DFT results

| Formula | Space group | Theory | Remark | E_f [eV/atom] |
|---|---|---|---|---|
| TiVW | P4/nmm | hybrid DFT (HSE06) | doubtful: it includes the strain energy of another functional's geometry | 0.05 |